PBEsol predicts that Cu2ZnCl4 (I-42m) has a static dielectric constant κ of 6.2. PBEsol+SOC gives GaPtBa (No. 129) a density of states within about 0.2 eV of the Fermi energy of 0.713 states/eV per atom. HSE06 predicts that β-Y₂Si₂O₇ (-1% biaxial strain in the (001) plane) has a calculated Eg of 6.70 eV. PBEsol predicts that IrWTa₂ (No. 225) has an enthalpy of formation of -0.30 eV/atom. PBE0 gives InAl₃NP₃ (No. 8) a calculated Eg of 2.06 eV. MACE-MPA-0 (machine-learned potential) predicts that AgBa₂KBr₆ (No. 146) has an elastic stiffness c44 of 5.32 GPa, a Poisson's ratio (Hill) of 0.392, a longitudinal wave speed cL in a polycrystal of 2.591 km s⁻¹, a vt (polycrystal) of 1.093 km s⁻¹ and a θD from the mean sound velocity of 107.4 K. HSE06 gives KNbO3 (P4mm) (+2% uniaxial strain along [001]) a minimum optical phonon frequency ω_min at the Γ point (imaginary modes negative) of -68.53 cm⁻¹. r2SCAN predicts that RbBrCl₂ (No. 194) has a mean clamped-ion dielectric constant of 2.371, a long-wavelength refractive index n∞ averaged over polarisation directions of 1.540 and a refractive index difference ne − no of 0.479. r2SCAN gives Ag₂RhCoTe₈ (No. 12) an enthalpy of formation of -0.16 eV/atom. r2SCAN+rVV10 gives ordered Sc₀.₅In₀.₂₅Al₀.₂₅N (No. 160) a hole effective mass mh* harmonically averaged over directions of 0.628 m0. LDA predicts that Os₂N (No. 194) has a density of states within about 0.2 eV of the Fermi energy of 0.650 states/eV per atom. MACE-MPA-0+D3(BJ) (machine-learned potential) predicts that AlSbSiSe (No. 156) has a mean atomic volume of 26.8 Å³ per atom. PBEsol predicts that CrGeSTe (No. 166) has a minimum optical phonon frequency ω_min at the Γ point (imaginary modes negative) of 63.06 cm⁻¹. optB88-vdW gives MoRuAg (I4mm) a mean atomic volume of 16.3 Å³ per atom. r2SCAN predicts that ordered Al₀.₂₅In₀.₇₅P₀.₂₅As₀.₂₅Sb₀.₅ (No. 8) has an enthalpy of formation of -0.28 eV/atom. r2SCAN+D3(BJ)+SOC predicts that ZnPtHf (No. 63) has an enthalpy of formation of -0.90 eV/atom. HSE06 predicts that ordered Ti₀.₅Zr₀.₅GeAs (No. 99) has a bulk modulus B of 123 GPa. r2SCAN predicts that Zr6GaSb (Pm-3) (on the lattice of Ta6GaSb) has a density of states within about 0.2 eV of the Fermi energy of 1.174 states/eV per atom. rVV10 predicts that MoHfS₄ (No. 6) has a bulk modulus B of 50 GPa. SevenNet-0 (machine-learned potential) gives SmLiS₂ (No. 166) (+1.12% shear strain between [0001] and [11-20]) a strain energy of 0.095 meV per atom and a shear stress τ of 0.131 GPa. PBEsol gives In3Ga5P2As6 (R3m) (+0.8% biaxial strain in the (0001) plane) a minimum optical phonon frequency ω_min at the Γ point (imaginary modes negative) of 26.12 cm⁻¹. HSE06 predicts that Cu₃Ba₂S₅ (No. 65) (+2% biaxial strain in the (001) plane) has a mean atomic volume of 25.0 Å³ per atom. PBEsol predicts that SnAgAu (No. 44) has a calculated Eg of 0.00 eV. HSE06 gives AuLiGe₂ (No. 187) a calculated direct gap Eg,dir of 0.870 eV. PBEsol gives MgP2O6 (P-31m) a hole effective mass mh* harmonically averaged over directions of 2.737 m0, an arithmetic mean of the Voigt and Reuss shear moduli of 115.5 GPa, a VRH Young's modulus of 285.0 GPa, an elastic stiffness c11 of 495.4 GPa and an elastic stiffness c12 of 151.2 GPa. PBEsol gives Cu2ZnSnSeTe3 (Cm) (+1% biaxial strain in the (001) plane) a density of states within about 0.2 eV of the Fermi energy of 0.093 states/eV per atom, a strain energy of 1.043 meV per atom and an average of the two in-plane principal stresses (tension taken as positive) of 0.610 GPa. PBEsol predicts that RbScO₂ (No. 166) (remark: without LO-TO splitting) has a highest phonon wavenumber at q = 0 (without LO–TO splitting) of 543 cm⁻¹. r2SCAN gives ordered Mg₀.₅Cd₀.₅Pb₂SSe₂ (No. 8) a mean atomic volume of 28.0 Å³ per atom. LDA gives SnHgCuAgTe₄ (No. 82) a mean atomic volume of 30.6 Å³ per atom. r2SCAN gives SrRh2B2N (I4/mmm) (at 2.5 GPa) a mean atomic volume of 12.4 Å³ per atom. DD-RSH-CAM gives K2ZrBr5I (I4mm) a calculated Eg of 4.99 eV. r2SCAN predicts that In2GaAlSe4 (C2) (+4.5% biaxial strain in the (001) plane) has a lattice parameter a of 10.35 Å and a unit cell dimension b of 9.053 Å.